First-principles data

MgCu3S2TeSe (space group Pm); PET-OMat-S (machine-learned potential); formation energy -0.34 eV/atom
Zn3Pt3Sc2Zr (space group Amm2); DFT (PBEsol); formation energy -0.87 eV/atom
CuK4RbAs2 (space group R-3m); HSE06 hybrid DFT; formation energy -0.40 eV/atom
Al2CoTeO8 (space group Cmmm); MS1 (remark: doubtful: it includes the strain energy of another functional's geometry); formation energy -1.98 eV/atom
Al4NiCoRu2 (space group P4/mmm); DFT (PBEsol); formation energy -0.65 eV/atom
Zr2Cu3AgSi4 (space group C222); PET-OMAD-S (machine-learned potential); formation energy -0.46 eV/atom
ordered PbSn0.5Si0.5As2 (space group I-4); PET-MAD-S 1.6 (machine-learned potential); formation energy 0.03 eV/atom
ordered SnS1.5Se0.25Te0.25 (space group R3m); r2SCAN meta-GGA; formation energy -0.42 eV/atom
ordered GaAs0.4Sb0.6 (space group I-4m2); DFT (PBEsol); formation energy -0.17 eV/atom
Ag2Se3 (space group R-3m); RPA@r2SCAN; formation energy 0.12 eV/atom
Hf2V7C6 (space group P1); HSE06 hybrid DFT (remark: doubtful: it includes the strain energy of another functional's geometry); formation energy -0.63 eV/atom
Ti10Si6C (space group P-31m); DFT (PBEsol); formation energy -0.91 eV/atom
VCuSn2 (space group P4/mmm); DFT-LDA (remark: not the ground state; doubtful: it includes the strain energy of another functional's geometry); formation energy 0.19 eV/atom
Ni3Fe (space group I4/mmm); SevenNet-l3i5 (machine-learned potential); formation energy -0.08 eV/atom
Ta2Sn2O7 (space group C2/m); r2SCAN meta-GGA; formation energy -2.39 eV/atom
VNbCN (space group C2/m); DFT-LDA (remark: doubtful: it includes the strain energy of another functional's geometry); formation energy -1.11 eV/atom
Pt2Ge3 (space group P-3m1); WC (remark: doubtful: it includes the strain energy of another functional's geometry); formation energy -0.26 eV/atom
Al4CN2S (space group I-42m); RPA@r2SCAN; formation energy -1.08 eV/atom
GaAuCl4 (space group P-1); r2SCAN+D3(BJ) (remark: doubtful: it includes the strain energy of another functional's geometry); formation energy -0.98 eV/atom
C14H14Cl2N2OHg (space group P-1); r2SCAN+D4 (remark: doubtful: it includes the strain energy of another functional's geometry); formation energy -0.18 eV/atom
Sn4SbAs2 (space group P1); r2SCAN meta-GGA (remark: doubtful: it includes the strain energy of another functional's geometry); formation energy 0.02 eV/atom
ordered PdNiSi0.75Ge0.25 (space group I4mm); r2SCAN meta-GGA; formation energy -0.60 eV/atom
PbHgSe2 (space group R-3m); RPA@r2SCAN; formation energy -0.33 eV/atom
RuNiCu3Al5 (space group P4mm); HSE06 hybrid DFT; formation energy -0.50 eV/atom